{"compound": "(100) YRh₂Sn surface", "space_group": "I4/mmm", "system": "film thickness 8.9 Å", "method": "TM", "D(E) averaged from about 0.2 eV below to about 0.2 eV above E_F [states/eV per atom]": 0.399}